Simulation summary

We ran PBE on triclinic O₈Si₂TiZr [No. 1] and found that its lattice constant a is 5.679 Å, its b-axis lattice constant is 5.679 Å, its length of lattice vector c is 9.347 Å, its ρ is 2.056 g/cc and its mean distance to the closest neighbouring atom is 1.686 Å. We ran r2SCAN on monoclinic HfPtSe₂Te₂ [No. 10] and found that its lattice constant a is 6.447 Å, its b-axis lattice constant is 3.863 Å, its length of lattice vector c is 6.502 Å, its ρ is 8.068 g/cc, its mean distance to the closest neighbouring atom is 2.642 Å and its lattice angle β of the conventional cell is 90.61 deg.